Computed values

HIrS$_2$ (Pmn2$_1$, No. 31) | revPBE0 | absorption edge at α = 10 μm⁻¹ 2.732 eV | refractive index n (λ = 193 nm) 1.972 | imaginary part of the refractive index at 193 nm 1.505
As$_4$HgMg$_4$Zn (P3m1, No. 156), ε = -4.5% along [0001], all other strain components zero | LDA | absorption edge at α = 10 μm⁻¹ 1.387 eV | optical reflectivity at a wavelength of 589 nm 43.97 % | refractive index n (λ = 589 nm) 4.569 | imaginary part of the refractive index at 589 nm 1.265 | refractive index n (λ = 193 nm) 0.951 | imaginary part of the refractive index at 193 nm 2.515
InO$_6$Sc$_3$ (R3, No. 146) | PBEsol | absorption edge at α = 10 μm⁻¹ 4.435 eV | optical reflectivity at a wavelength of 589 nm 15.30 % | refractive index n (λ = 589 nm) 2.285 | imaginary part of the refractive index at 589 nm 0.000 | refractive index n (λ = 193 nm) 2.242 | imaginary part of the refractive index at 193 nm 1.378
CIn$_2$S (I$\bar{4}$2d, No. 122), uniaxially strained by +4.5% along [110] | HSE06 | absorption edge at α = 10 μm⁻¹ 3.000 eV | optical reflectivity at a wavelength of 589 nm 22.84 % | refractive index n (λ = 589 nm) 2.816 | imaginary part of the refractive index at 589 nm 0.192 | refractive index n (λ = 193 nm) 2.228 | imaginary part of the refractive index at 193 nm 2.074
NaO$_5$PZr (C2/c, No. 15), +3.6% (001) biaxial strain | mBJ | absorption edge at α = 10 μm⁻¹ 5.404 eV | optical reflectivity at a wavelength of 589 nm 6.452 % | refractive index n (λ = 589 nm) 1.681 | imaginary part of the refractive index at 589 nm 0.000 | refractive index n (λ = 193 nm) 1.649
OSr$_2$Te (P4/nmm, No. 129), at 4 GPa | PBEsol | absorption edge at α = 10 μm⁻¹ 2.953 eV | optical reflectivity at a wavelength of 589 nm 21.66 % | refractive index n (λ = 589 nm) 2.740 | imaginary part of the refractive index at 589 nm 0.057 | refractive index n (λ = 193 nm) 1.778 | imaginary part of the refractive index at 193 nm 1.790
CuIn$_2$NaSe$_4$ (Aem2, No. 39) | HSE06 | absorption edge at α = 10 μm⁻¹ 2.086 eV | optical reflectivity at a wavelength of 589 nm 25.65 % | refractive index n (λ = 589 nm) 2.964 | imaginary part of the refractive index at 589 nm 0.484 | refractive index n (λ = 193 nm) 2.059 | imaginary part of the refractive index at 193 nm 1.465
Cs4BiAsO5 (#8) | DD-RSH-CAM | absorption edge at α = 10 μm⁻¹ 5.005 eV | optical reflectivity at a wavelength of 589 nm 7.551 % | refractive index n (λ = 589 nm) 1.758 | imaginary part of the refractive index at 589 nm 0.000 | refractive index n (λ = 193 nm) 2.117 | imaginary part of the refractive index at 193 nm 0.380
KAlSe2 (I4/mcm), +1.2% biaxial strain in the (001) plane | PBEsol | absorption edge at α = 10 μm⁻¹ 3.698 eV | optical reflectivity at a wavelength of 589 nm 19.11 % | refractive index n (λ = 589 nm) 2.553 | imaginary part of the refractive index at 589 nm 0.000 | refractive index n (λ = 193 nm) 1.955 | imaginary part of the refractive index at 193 nm 2.036
K3SF (Pm-3m) | PBEsol | absorption edge at α = 10 μm⁻¹ 3.481 eV | optical reflectivity at a wavelength of 589 nm 11.74 % | refractive index n (λ = 589 nm) 2.043 | imaginary part of the refractive index at 589 nm 0.000 | refractive index n (λ = 193 nm) 1.010 | imaginary part of the refractive index at 193 nm 1.125
HfMg$_2$O$_4$ (C2/m, No. 12) | PBEsol | absorption edge at α = 10 μm⁻¹ 5.069 eV | optical reflectivity at a wavelength of 589 nm 10.09 % | refractive index n (λ = 589 nm) 1.931 | imaginary part of the refractive index at 589 nm 0.000 | refractive index n (λ = 193 nm) 2.363 | imaginary part of the refractive index at 193 nm 1.052
pyrochlore Bi$_2$O$_7$Sn$_2$ | PBEsol | absorption edge at α = 10 μm⁻¹ 3.469 eV | optical reflectivity at a wavelength of 589 nm 20.46 % | refractive index n (λ = 589 nm) 2.652 | imaginary part of the refractive index at 589 nm 0.000 | refractive index n (λ = 193 nm) 1.670 | imaginary part of the refractive index at 193 nm 1.911
Br$_3$Cl$_3$Ti$_2$ (Amm2, No. 38), -1.5% (010) biaxial strain | r²SCAN+D3(BJ) | absorption edge at α = 10 μm⁻¹ 1.058 eV | optical reflectivity at a wavelength of 589 nm 11.98 % | refractive index n (λ = 589 nm) 2.034 | imaginary part of the refractive index at 589 nm 0.198 | refractive index n (λ = 193 nm) 1.633 | imaginary part of the refractive index at 193 nm 1.114
CaO$_8$P$_4$Sr (Cm, No. 8) | rev-vdW-DF2 | absorption edge at α = 10 μm⁻¹ 3.513 eV | optical reflectivity at a wavelength of 589 nm 12.58 % | refractive index n (λ = 589 nm) 2.099 | imaginary part of the refractive index at 589 nm 0.000 | refractive index n (λ = 193 nm) 2.049 | imaginary part of the refractive index at 193 nm 1.178
MgP$_2$Pb (I$\bar{4}$2d, No. 122) | r²SCANh | absorption edge at α = 10 μm⁻¹ 1.973 eV | optical reflectivity at a wavelength of 589 nm 40.61 % | refractive index n (λ = 589 nm) 4.336 | imaginary part of the refractive index at 589 nm 0.854 | refractive index n (λ = 193 nm) 1.684 | imaginary part of the refractive index at 193 nm 2.434
HfIn$_2$MgN$_4$ (P2/m, No. 10) | sX-LDA | absorption edge at α = 10 μm⁻¹ 3.409 eV | optical reflectivity at a wavelength of 589 nm 22.96 % | refractive index n (λ = 589 nm) 2.840 | imaginary part of the refractive index at 589 nm 0.000 | refractive index n (λ = 193 nm) 2.277 | imaginary part of the refractive index at 193 nm 1.717
PbS (Cmcm), at 4 GPa | r²SCAN+rVV10 | absorption edge at α = 10 μm⁻¹ 1.961 eV | optical reflectivity at a wavelength of 589 nm 44.70 % | refractive index n (λ = 589 nm) 4.907 | refractive index n (λ = 193 nm) 1.267 | imaginary part of the refractive index at 193 nm 2.123; vs experimental value: PbS (Fm-3m) at ambient pressure: refractive index 3.91
AgClH$_2$O (Pmma, No. 51), +2% equibiaxial strain in (001), other strain components zero | r2SCAN | absorption edge at α = 10 μm⁻¹ 4.271 eV | optical reflectivity at a wavelength of 589 nm 8.979 % | refractive index n (λ = 589 nm) 1.856 | imaginary part of the refractive index at 589 nm 0.002 | refractive index n (λ = 193 nm) 1.931 | imaginary part of the refractive index at 193 nm 0.575
AlB$_2$Ga$_2$N$_5$ (Imm2, No. 44), under +5.4% shear between [010] and [001] | HSE06 | absorption edge at α = 10 μm⁻¹ 5.489 eV | optical reflectivity at a wavelength of 589 nm 13.93 % | refractive index n (λ = 589 nm) 2.191 | imaginary part of the refractive index at 589 nm 0.000 | refractive index n (λ = 193 nm) 2.681 | imaginary part of the refractive index at 193 nm 0.364
stannite Cu$_2$S$_4$SiZn | LDA | absorption edge at α = 10 μm⁻¹ 2.506 eV | optical reflectivity at a wavelength of 589 nm 28.09 % | refractive index n (λ = 589 nm) 3.239 | imaginary part of the refractive index at 589 nm 0.217 | refractive index n (λ = 193 nm) 2.521 | imaginary part of the refractive index at 193 nm 1.907
CsF$_6$Ir (R$\bar{3}$m, No. 166) | r2SCAN | absorption edge at α = 10 μm⁻¹ 3.409 eV | optical reflectivity at a wavelength of 589 nm 8.045 % | refractive index n (λ = 589 nm) 1.792 | imaginary part of the refractive index at 589 nm 0.000 | refractive index n (λ = 193 nm) 2.027 | imaginary part of the refractive index at 193 nm 0.042
O$_4$SeZn (I4$_1$/a, No. 88), uniaxially strained by +0.75% along [100] | r²SCAN+D3(BJ) | absorption edge at α = 10 μm⁻¹ 4.378 eV | optical reflectivity at a wavelength of 589 nm 11.21 % | refractive index n (λ = 589 nm) 2.007 | imaginary part of the refractive index at 589 nm 0.000 | refractive index n (λ = 193 nm) 1.995 | imaginary part of the refractive index at 193 nm 0.540
Ge$_2$O$_7$Pb$_2$Zn (P$\bar{4}$2$_1$m, No. 113), at 6 GPa | PBEsol | absorption edge at α = 10 μm⁻¹ 3.590 eV | optical reflectivity at a wavelength of 589 nm 15.80 % | refractive index n (λ = 589 nm) 2.319 | imaginary part of the refractive index at 589 nm 0.003 | refractive index n (λ = 193 nm) 2.121 | imaginary part of the refractive index at 193 nm 1.137
P$_4$Sn$_3$ (P$\bar{4}$3m, No. 215), +1.6% (111) biaxial strain | DD-RSH-CAM | absorption edge at α = 10 μm⁻¹ 1.903 eV | optical reflectivity at a wavelength of 589 nm 39.48 % | refractive index n (λ = 589 nm) 4.232 | imaginary part of the refractive index at 589 nm 0.773 | refractive index n (λ = 193 nm) 1.368 | imaginary part of the refractive index at 193 nm 2.589
Cl$_4$Si (I$\bar{4}$3m, No. 217) | LDA | absorption edge at α = 10 μm⁻¹ 6.532 eV | optical reflectivity at a wavelength of 589 nm 5.781 % | refractive index n (λ = 589 nm) 1.633 | imaginary part of the refractive index at 589 nm 0.000 | refractive index n (λ = 193 nm) 2.188 | imaginary part of the refractive index at 193 nm 0.128
FH$_6$NSi (R3m, No. 160), at 2 GPa | rev-vdW-DF2 | absorption edge at α = 10 μm⁻¹ 6.458 eV | optical reflectivity at a wavelength of 589 nm 6.203 % | refractive index n (λ = 589 nm) 1.663 | imaginary part of the refractive index at 589 nm 0.000 | refractive index n (λ = 193 nm) 2.196 | imaginary part of the refractive index at 193 nm 0.140
chalcopyrite AgInSe$_2$ (I$\bar{4}$2d, No. 122), ε = +2.4% along [001], all other strain components zero | evGW0@r²SCAN | absorption edge at α = 10 μm⁻¹ 2.084 eV | optical reflectivity at a wavelength of 589 nm 25.27 % | refractive index n (λ = 589 nm) 2.934 | imaginary part of the refractive index at 589 nm 0.479 | refractive index n (λ = 193 nm) 2.411 | imaginary part of the refractive index at 193 nm 1.696; vs experimental value: unstrained AgInSe2 (chalcopyrite, I-42d): refractive index 2.62 (at 10600 nm)
chalcopyrite AgAlSe$_2$ | r2SCAN | absorption edge at α = 10 μm⁻¹ 3.297 eV | optical reflectivity at a wavelength of 589 nm 21.80 % | refractive index n (λ = 589 nm) 2.747 | imaginary part of the refractive index at 589 nm 0.105 | refractive index n (λ = 193 nm) 2.488 | imaginary part of the refractive index at 193 nm 1.620; vs experimental value: refractive index 2.47 (chalcopyrite)
Ca$_2$O$_8$Si$_3$ (C2/m, No. 12), +1% (001) biaxial strain | TM | absorption edge at α = 10 μm⁻¹ 5.951 eV | optical reflectivity at a wavelength of 589 nm 8.832 % | refractive index n (λ = 589 nm) 1.846 | imaginary part of the refractive index at 589 nm 0.000 | refractive index n (λ = 193 nm) 2.170 | imaginary part of the refractive index at 193 nm 0.201
BrPPbSr (Pmm2, No. 25) | evGW0@r²SCAN | absorption edge at α = 10 μm⁻¹ 2.663 eV | optical reflectivity at a wavelength of 589 nm 20.76 % | refractive index n (λ = 589 nm) 2.674 | imaginary part of the refractive index at 589 nm 0.002 | refractive index n (λ = 193 nm) 1.348 | imaginary part of the refractive index at 193 nm 1.716
Al$_3$P$_4$S$_{12}$ScSe$_4$ (P1, No. 1) | HSE06 | absorption edge at α = 10 μm⁻¹ 3.723 eV | optical reflectivity at a wavelength of 589 nm 17.41 % | refractive index n (λ = 589 nm) 2.432 | imaginary part of the refractive index at 589 nm 0.000 | refractive index n (λ = 193 nm) 2.338 | imaginary part of the refractive index at 193 nm 1.558
BiCu$_2$LaO$_2$Se$_2$ (Cmm2, No. 35), lattice fixed to that of LaCu$_2$BiO$_2$Te$_2$ | M05 | absorption edge at α = 10 μm⁻¹ 2.841 eV | optical reflectivity at a wavelength of 589 nm 26.35 % | refractive index n (λ = 589 nm) 3.109 | imaginary part of the refractive index at 589 nm 0.037 | refractive index n (λ = 193 nm) 2.939 | imaginary part of the refractive index at 193 nm 1.481